- Se5SrY4 (space group R-3m): DFT (r2SCAN) theoretical density 5.56 g/cm3, signed distance to the hull of all other phases (positive above) 9 meV/atom, atomisation energy per atom 5.17 eV per atom, DOS(EF) 0.38 per eV per atom
- Ga2MgN4Sn (space group I-42m): PBEsol, with the gap widened to HSE06's electronic part of the relative permittivity after widening the bandgap to that of HSE06 5.5, static dielectric constant with the band gap corrected to the HSE06 value 10.0